## NbTeOx glass (Nb:Te = 18:82)
r²SCAN results
remark: a learned potential made the glass
static dielectric constant: 25.668

## Si-Mg-O-N glass (cation ratio Si:Mg = 91:9, N/(N+O) = 0.14)
r²SCAN results
remark: a learned potential made the glass
static dielectric constant: 4.725

## Hf-Ba-O-N glass (cation ratio Hf:Ba = 73:27, N/(N+O) = 0.49)
r²SCAN results
remark: a learned potential made the glass
static dielectric constant: 20.667

## Zr₀.₆₁Al₀.₂₃Hf₀.₁₆Ox glass
r²SCAN results
remark: a learned potential made the glass
static dielectric constant: 19.104

## amorphous Ge21S65Te14
r²SCAN results
remark: a learned potential made the glass
static dielectric constant: 7.946

## Mg₀.₃₉Al₀.₃₅Si₀.₂₆Ox glass
r²SCAN results
remark: a learned potential made the glass
static dielectric constant: 7.597

## Hf₀.₅₂Al₀.₃₃Si₀.₁₅Ox glass
r²SCAN results
remark: a learned potential made the glass
static dielectric constant: 13.211

## Hf₀.₅₆La₀.₂₃Al₀.₂₁Ox glass
r²SCAN results
remark: a learned potential made the glass
static dielectric constant: 18.388

## Al-Si-O-N glass (cation ratio Al:Si = 58:42, N/(N+O) = 0.5)
r²SCAN results
remark: a learned potential made the glass
static dielectric constant: 8.667

## Ti₀.₅Al₀.₂Te₀.₃Ox glass
r²SCAN results
remark: a learned potential made the glass
static dielectric constant: 20.667

## amorphous Ge20Te49Se31
r²SCAN results
remark: a learned potential made the glass
static dielectric constant: 20.216

## Nb₀.₅₉Ti₀.₄₁Ox glass
r²SCAN results
remark: a learned potential made the glass
static dielectric constant: 27.196

## Al₀.₄₅Ge₀.₃₉B₀.₁₆Ox glass
r²SCAN results
remark: a learned potential made the glass
static dielectric constant: 7.397

## amorphous Nb62Ti23Zr15 oxide
r²SCAN results
remark: a learned potential made the glass
static dielectric constant: 24.096

## HfYTiOx glass (Hf:Y:Ti = 81:12:7)
r²SCAN results
remark: a learned potential made the glass
static dielectric constant: 18.565

## amorphous In31Zn27Sn23Si19 oxide
r²SCAN results
remark: a learned potential made the glass
static dielectric constant: 11.961